formula & space group & system & method & remark & isotropic hyperfine coupling constant of ¹⁷⁷Hf [MHz] & ¹⁷⁷Hf dipolar HFC A$_{dip}$ (A∥ = A$_{iso}$ + 2A_dip) [MHz] \\
\hline
monoclinic HfO2 & P21/c & Ti on Hf's site next to a vacancy of O, charge -2, spin 1, on the O site with 4 Hf at a mean 2.20 Å, about C1 symmetry, nucleus: Hf with 7 O at 2.07 to 2.26 Å, 3.39 Å from the atom with the most spin & HSE06 & hardly checked against measurements for such a metal; the isotropic part lacks core polarization & 3.60 & -0.12 \\